Crystal	Symmetry	System	Theory	Remark	Result
MgYAl	P-62m	-	r2SCAN	-	volume 23.7 A^3/atom
Cu3Ti-type Cu3Sn	-	(001) facet, d_slab = 9.6 Å	HSE06	doubtful	vacuum work function 4.38 eV
Ta3MoZn8	P3m1	neutral vacancy on the Zn sublattice (V_Zn) (site 3 of 4), periodic cell with 36 atoms	HSE06	-	electronic DOS in a window of about ±0.4 eV centered on the Fermi energy 0.326 states/eV per atom
InSn2	I4/mmm	-	OFR2	-	volume 26.2 A^3/atom